compound	system	functional	remark	¹⁷O quadrupole coupling C_Q (eQV_zz/h) [MHz]
low-density amorphous structure of InGaZnO4 at 5.53 grams per cubic centimetre	O atom (bonded to 1 In, 1 Ga and 1 Zn at 1.84 to 2.10 Å), pristine, quenched model 3	r2SCAN with semicore states	such values missed their lab check; a learned potential made the glass	5.57